Simulation summary

formula	method	remark	result
gas-phase CH3CH2I activation by IrCl(CO)3 through oxidative addition to yield Ir(C2H5)ClI(CO)3	PW6B95-D3(BJ)//ωB97X-D3(BJ)	the same calculation in ωB97M-V missed its lab check on transition metals' reaction enthalpies	reaction enthalpy at 298 K -39.8 kJ/mol
the gas-phase protolysis MoO2Br2 + CH3C(O)OH → MoO2(CH3C(O)O)Br + HBr	ωB97M-V//ωB97X-D3(BJ)	this method missed its lab check on transition metals' reaction enthalpies	reaction enthalpy at 298 K 8.5 kJ/mol; Gibbs energy of reaction at 100 °C and 1 bar 17.9 kJ/mol; Gibbs energy of reaction at 200 °C and 1 bar 20.7 kJ/mol; Gibbs energy of reaction at 300 °C and 1 bar 23.4 kJ/mol; Gibbs energy of reaction at 400 °C and 1 bar 26.1 kJ/mol
the gas-phase ligand exchange Al(CH3CH(CH3)O)(CH3)2 + SiCl(CH3)3 → Al(CH3)2Cl + Si(CH3)3(OCH(CH3)2)	ωB97M-V//ωB97X-D3(BJ)	not checked against measurements	reaction enthalpy at 298 K -23.1 kJ/mol; Gibbs energy of reaction at 100 °C and 1 bar -20.4 kJ/mol; Gibbs energy of reaction at 200 °C and 1 bar -19.7 kJ/mol; Gibbs energy of reaction at 300 °C and 1 bar -19.0 kJ/mol; Gibbs energy of reaction at 400 °C and 1 bar -18.3 kJ/mol
the gas-phase protolysis SiHF2N(CH3)2 + HF → SiF3N(CH3)2 + H2	PBE0-D3(BJ)//ωB97X-D3(BJ)	-	reaction enthalpy at 298 K -134.3 kJ/mol
gas-phase addition Mo((CH3)3CN)2Cl2 + SiH2Cl2 → Mo(SiH2ClNC(CH3)3)((CH3)3CN)Cl3	ωB97M-V//ωB97X-D3(BJ)	not checked against measurements	reaction enthalpy at 298 K -35.7 kJ/mol; Gibbs energy of reaction at 100 °C and 1 bar 38.7 kJ/mol; Gibbs energy of reaction at 200 °C and 1 bar 58.7 kJ/mol; Gibbs energy of reaction at 300 °C and 1 bar 78.6 kJ/mol; Gibbs energy of reaction at 400 °C and 1 bar 98.2 kJ/mol
gas-phase ligand-exchange reaction SnH3(CH3) + SiH4 → SnH4 + SiH3CH3	PW6B95-D3(BJ)//ωB97X-D3(BJ)	not checked against measurements	reaction enthalpy at 298 K -18.5 kJ/mol
gas-phase silylation MoCp2Cl2 + SiH4 → Mo(SiH3)CpCl2 + CpH	PW6B95-D3(BJ)//ωB97X-D3(BJ)	not checked against measurements	reaction enthalpy at 298 K 114.9 kJ/mol
gas-phase protolysis Ni(CH2CHCH2)Cp + PH3 → Ni(CH2CHCH2)(PH2) + CpH	ωB97M-V//ωB97X-D3(BJ)	this method missed its lab check on transition metals' reaction enthalpies	reaction enthalpy at 298 K 137.3 kJ/mol; Gibbs energy of reaction at 100 °C and 1 bar 122.0 kJ/mol; Gibbs energy of reaction at 200 °C and 1 bar 117.7 kJ/mol; Gibbs energy of reaction at 300 °C and 1 bar 113.4 kJ/mol; Gibbs energy of reaction at 400 °C and 1 bar 109.0 kJ/mol